First-principles data

- RbKBrI in R3m, neutral antisite Rb on the K sublattice, relative to the pure elements, supercell of 28 atoms: DFT (LDA) defect formation enthalpy ΔHf 0.00 eV
- TaMoSe₄ in P-6m2, neutral interstitial H atom, relative to the pure elements, supercell of 24 atoms: DFT (LDA) (remark: doubtful: it includes the strain energy of another functional's geometry) defect formation enthalpy ΔHf -1.01 eV